First-principles data

[r2SCAN+rVV10] C₁₄H₁₈CdO₁₂S₂ (P1̄): electron effective mass m_n* (density of states) = 4.0 mₑ, effective density of states in the conduction band at room temperature = 2e+20 cm^-3, energy separation to the next conduction band = 0.50 eV, effective mass of a hole (m*_h) = 6.6 mₑ, m_dh* = 5.8 mₑ, valence-band effective DOS at room temperature = 3.5e+20 cm^-3
[r2SCAN+U] NaCaMnO4 (Cmcm): electron effective mass m_n* (density of states) = 11 mₑ, effective density of states in the conduction band at room temperature = 9.7e+20 cm^-3, ΔE to next CB (same spin) = 0.14 eV, effective mass of a hole (m*_h) = 9.9 mₑ, m_dh* = 10 mₑ, valence-band effective DOS at room temperature = 8.2e+20 cm^-3
[r²SCAN] KOH·H₂O (P2₁/c): electron effective mass m_n* (density of states) = 0.49 mₑ, effective density of states in the conduction band at room temperature = 8.5e+18 cm^-3, energy separation to the next conduction band = 2.62 eV, effective mass of a hole (m*_h) = 5.8 mₑ, m_dh* = 6.7 mₑ, valence-band effective DOS at room temperature = 4.4e+20 cm^-3
[r²SCAN] strontium zinc fluoride (Sr₂Zn₃F₁₀) (C2/m): electron effective mass m_n* (density of states) = 0.51 mₑ, effective density of states in the conduction band at room temperature = 9.2e+18 cm^-3, energy separation to the next conduction band = 2.22 eV, effective mass of a hole (m*_h) = 12 mₑ, m_dh* = 20 mₑ, valence-band effective DOS at room temperature = 2.2e+21 cm^-3
[r²SCAN] calcium magnesium fluoride (Ca₂MgF₆) (P4₂/mnm): electron effective mass m_n* (density of states) = 0.60 mₑ, effective density of states in the conduction band at room temperature = 1.2e+19 cm^-3, energy separation to the next conduction band = 1.23 eV, effective mass of a hole (m*_h) = 5.5 mₑ, m_dh* = 5.1 mₑ, valence-band effective DOS at room temperature = 2.9e+20 cm^-3
[r²SCAN] BaMnO₂Se (Cmcm): electron effective mass m_n* (density of states) = 4.4 mₑ, effective density of states in the conduction band at room temperature = 2.3e+20 cm^-3, ΔE to next CB (same spin) = 0.15 eV, effective mass of a hole (m*_h) = 1.7 mₑ, m_dh* = 3.1 mₑ, valence-band effective DOS at room temperature = 1.4e+20 cm^-3
[r²SCAN] Sr(NH2)2 (I41/amd): electron effective mass m_n* (density of states) = 0.48 mₑ, effective density of states in the conduction band at room temperature = 8.2e+18 cm^-3, energy separation to the next conduction band = 2.35 eV, effective mass of a hole (m*_h) = 1.4 mₑ, m_dh* = 5.3 mₑ, valence-band effective DOS at room temperature = 3e+20 cm^-3
[r²SCAN] Ga₃PSe₃ (Pmn2₁): electron effective mass m_n* (density of states) = 0.20 mₑ, effective density of states in the conduction band at room temperature = 2.2e+18 cm^-3, energy separation to the next conduction band = 0.37 eV, effective mass of a hole (m*_h) = 0.87 mₑ, m_dh* = 1.8 mₑ, valence-band effective DOS at room temperature = 5.8e+19 cm^-3
[r²SCAN] rubidium lithium plutonium oxide (Rb₂Li₂PuO₄) (C2/m): electron effective mass m_n* (density of states) = 19 mₑ, effective density of states in the conduction band at room temperature = 2e+21 cm^-3, ΔE to next CB (same spin) = 0.00 eV, effective mass of a hole (m*_h) = 27 mₑ, m_dh* = 20 mₑ, valence-band effective DOS at room temperature = 2.2e+21 cm^-3
[r²SCAN] SrRuO3 (P63mc): electron effective mass m_n* (density of states) = 2.6 mₑ, effective density of states in the conduction band at room temperature = 1e+20 cm^-3, ΔE to next CB (same spin) = 0.03 eV, effective mass of a hole (m*_h) = 2.2 mₑ, m_dh* = 4.8 mₑ, valence-band effective DOS at room temperature = 2.6e+20 cm^-3
[r2SCAN+rVV10] BiSeBr (P6₃mc): electron effective mass m_n* (density of states) = 0.45 mₑ, effective density of states in the conduction band at room temperature = 7.6e+18 cm^-3, energy separation to the next conduction band = 0.08 eV, effective mass of a hole (m*_h) = 1.1 mₑ, m_dh* = 2.3 mₑ, valence-band effective DOS at room temperature = 8.9e+19 cm^-3
[r²SCAN] y-Y₂Si₂O₇: electron effective mass m_n* (density of states) = 0.50 mₑ, effective density of states in the conduction band at room temperature = 8.8e+18 cm^-3, energy separation to the next conduction band = 0.44 eV, effective mass of a hole (m*_h) = 5.6 mₑ, m_dh* = 6.9 mₑ, valence-band effective DOS at room temperature = 4.6e+20 cm^-3
[r²SCAN] RbKTeO₃ (P3̄): electron effective mass m_n* (density of states) = 2.1 mₑ, effective density of states in the conduction band at room temperature = 7.6e+19 cm^-3, energy separation to the next conduction band = 0.74 eV, effective mass of a hole (m*_h) = 4.3 mₑ, m_dh* = 4.5 mₑ, valence-band effective DOS at room temperature = 2.4e+20 cm^-3
[r²SCAN] radium silver fluoride (Ra₂AgF₈) (Immm): electron effective mass m_n* (density of states) = 21 mₑ, effective density of states in the conduction band at room temperature = 2.4e+21 cm^-3, ΔE to next CB (same spin) = 0.72 eV, effective mass of a hole (m*_h) = 3.8 mₑ, m_dh* = 8.7 mₑ, valence-band effective DOS at room temperature = 6.5e+20 cm^-3
[r2SCAN+U] AgNi2F6 (P-1): electron effective mass m_n* (density of states) = 2.3 mₑ, effective density of states in the conduction band at room temperature = 8.6e+19 cm^-3, ΔE to next CB (same spin) = 0.17 eV, energy offset to the CBM of the other spin channel = 0.25 eV, effective mass of a hole (m*_h) = 5.7 mₑ, m_dh* = 3.4 mₑ
[r2SCAN+rVV10] CdInPS (R3m): electron effective mass m_n* (density of states) = 0.11 mₑ, effective density of states in the conduction band at room temperature = 9.4e+17 cm^-3, energy separation to the next conduction band = 1.15 eV, effective mass of a hole (m*_h) = 0.49 mₑ, m_dh* = 1.2 mₑ, valence-band effective DOS at room temperature = 3.1e+19 cm^-3
[r²SCAN] yttrium platinum fluoride (YPtF₇) (P2₁/c): electron effective mass m_n* (density of states) = 9.1 mₑ, effective density of states in the conduction band at room temperature = 6.9e+20 cm^-3, energy separation to the next conduction band = 0.00 eV, effective mass of a hole (m*_h) = 8.2 mₑ, m_dh* = 14 mₑ, valence-band effective DOS at room temperature = 1.3e+21 cm^-3
[r2SCAN+rVV10] C₇H₅N₃S₂ (P2₁/c): electron effective mass m_n* (density of states) = 4.2 mₑ, effective density of states in the conduction band at room temperature = 2.2e+20 cm^-3, energy separation to the next conduction band = 0.00 eV, effective mass of a hole (m*_h) = 6.5 mₑ, m_dh* = 8.3 mₑ, valence-band effective DOS at room temperature = 6e+20 cm^-3
[r²SCAN] La3B2N5 (P21/c): electron effective mass m_n* (density of states) = 1.2 mₑ, effective density of states in the conduction band at room temperature = 3.2e+19 cm^-3, energy separation to the next conduction band = 0.12 eV, effective mass of a hole (m*_h) = 3.0 mₑ, m_dh* = 2.8 mₑ, valence-band effective DOS at room temperature = 1.2e+20 cm^-3
[r²SCAN] NaBrO₄·H₂O (C2/c): electron effective mass m_n* (density of states) = 0.85 mₑ, effective density of states in the conduction band at room temperature = 2e+19 cm^-3, energy separation to the next conduction band = 0.46 eV, effective mass of a hole (m*_h) = 10 mₑ, m_dh* = 14 mₑ, valence-band effective DOS at room temperature = 1.3e+21 cm^-3
[r²SCAN] thallium yttrium copper fluoride (TlYCu₂F₈) (I422): electron effective mass m_n* (density of states) = 48 mₑ, effective density of states in the conduction band at room temperature = 8.2e+21 cm^-3, ΔE to next CB (same spin) = 0.00 eV, effective mass of a hole (m*_h) = 10 mₑ, m_dh* = 21 mₑ, valence-band effective DOS at room temperature = 2.5e+21 cm^-3
[r²SCAN] ErCu(TeO₃)₂Cl (P2₁/c): electron effective mass m_n* (density of states) = 18 mₑ, effective density of states in the conduction band at room temperature = 1.9e+21 cm^-3, ΔE to next CB (same spin) = 0.00 eV, effective mass of a hole (m*_h) = 29 mₑ, m_dh* = 15 mₑ, valence-band effective DOS at room temperature = 1.5e+21 cm^-3
[r2SCAN+U] cesium zinc manganese fluoride (Cs₂ZnMnF₆) (Fm3̄m): electron effective mass m_n* (density of states) = 0.47 mₑ, effective density of states in the conduction band at room temperature = 8e+18 cm^-3, ΔE to next CB (same spin) = 1.34 eV, effective mass of a hole (m*_h) = 1.6 mₑ, m_dh* = 3.1 mₑ, valence-band effective DOS at room temperature = 1.3e+20 cm^-3
[r2SCAN+U] potassium barium titanium fluoride (KBaTiF₆) (C2/c): electron effective mass m_n* (density of states) = 19 mₑ, effective density of states in the conduction band at room temperature = 2.1e+21 cm^-3, ΔE to next CB (same spin) = 0.00 eV, energy offset to the CBM of the other spin channel = 0.60 eV, m_dh* = 16 mₑ, valence-band effective DOS at room temperature = 1.6e+21 cm^-3